HgBaO2 (space group R-3m), -1% biaxial strain in the (0001) plane by r2SCAN meta-GGA → theoretical smallest direct gap 3.094 eV
B2 RuTi, at 6 GPa by r2SCAN meta-GGA (remark: without LO-TO splitting) → highest-frequency Γ mode without LO–TO splitting 243 cm-1
GaIn2P3 (space group P3m1) by PET-OMAD-S (machine-learned potential) → bulk modulus B_0 68 GPa
SnP3 (space group R-3m) by r2SCAN meta-GGA → mean density of states in a window of roughly ±0.2 eV centred on E_F 0.215 states/eV per atom
RbO (space group P6_3/mmc) by revPBE+D3 (remark: doubtful: it relaxed to a cell whose proportions differ from the given one's by over 8%) → volume 21.6 A^3/atom
ZnBeSe2 (space group R3m), +1.5% biaxial strain in the (0001) plane, other dimensions held by PBE0@PBE → theoretical electronic band gap 4.02 eV
TiScN2 (space group P4/mmm) by SCAN → volume 10.4 A^3/atom
Zr2MoC (space group P63/mmc) by WC → mean density of states in a window of roughly ±0.2 eV centred on E_F 0.973 states/eV per atom